Computed values

Q: What does r²SCAN give for GaCuZr4 in No. 124?
A: The mass per unit volume is 6.96 g/cm3, the formation energy ΔEcp relative to the most competing phases is 30 meV atom⁻¹ and the D(EF) is 0.97 per eV per atom.

Task: estimate the r²SCAN result for ThPd2O4 in No. 88.
Answer: mass per unit volume 9.44 g/cm3 and E_coh per atom 5.71 eV atom⁻¹